[DFT-r2SCAN] YBiO2Cl2 (P4mm): ΔEf = -2.42 eV/atom
[DFT-r2SCAN] Nd-Mg-Ni compound NdMg2Ni (Cmcm): ΔEf = -0.10 eV/atom
[DFT-r2SCAN] Ta5Ni6Sn6 (P31m): ΔEf = -0.13 eV/atom
[DFT-r2SCAN] Gd-Cu compound GdCu (Cmcm): ΔEf = -0.19 eV/atom
[DFT-r2SCAN] MgAl2S4 (magnesium thioaluminate) (I-4): ΔEf = -1.39 eV/atom
[DFT-r2SCAN] Cs2Mg(OCN)4 (I-42m): ΔEf = -1.01 eV/atom
[DFT-r2SCAN] delafossite-type NdCuO2: ΔEf = -2.44 eV/atom
[DFT-r2SCAN] RhOF (Pna2_1): ΔEf = -1.16 eV/atom
[DFT-r2SCAN] Pt3Zn (P2/m): ΔEf = -0.33 eV/atom
[DFT-r2SCAN] Ru2BeSi (ruthenium beryllium silicide) (Fm-3m): ΔEf = -0.56 eV/atom
[DFT-r2SCAN] Th2InGe2 (thorium indium germanide) (P4/mbm): ΔEf = -0.64 eV/atom
[DFT-r2SCAN] SrAl2S4 (I-42d): ΔEf = -1.61 eV/atom
[DFT-r2SCAN] Re-Mn-Ir compound ReMn2Ir3 (P4/mmm): ΔEf = -0.30 eV/atom
[DFT-r2SCAN] Y-Co-Sn compound YCoSn (Pnma): ΔEf = -0.50 eV/atom
[r2SCAN+rVV10] antifluorite potassium hexachloropalladate(IV): ΔEf = -1.47 eV/atom [measured: formation enthalpy -1.367 eV/atom (single crystal, 298 K)]
[DFT-r2SCAN] Ag2Cu2O3 (I41/amd): ΔEf = -0.51 eV/atom